Simulation summary

| Formula | Symmetry | Theory | Result |
|---|---|---|---|
| TlTh2(PO4)3 | C2/c | r2SCAN | thallium 6s occupation number per atom 1.9; thallium 6s band centre (filled states only, valence band top at zero) -1.73 eV; thallium 6p occupation number per atom 0.4; thallium 6p band centre (filled states only, valence band top at zero) -3.00 eV; thorium 6d occupation number per atom 1.3; thorium 6d band centre (filled states only, valence band top at zero) -3.99 eV |
| Tl2EuCl8 | P2/c, monoclinic | r2SCAN+rVV10 | thallium 6s occupation number per atom 1.1; occupied Tl 6s band centre relative to E_F -7.36 eV; thallium 6p occupation number per atom 1.2; europium 5d occupation number per atom 1.3; europium 4f occupation number per atom 6.7; occupied Eu 4f band centre relative to E_F -0.24 eV |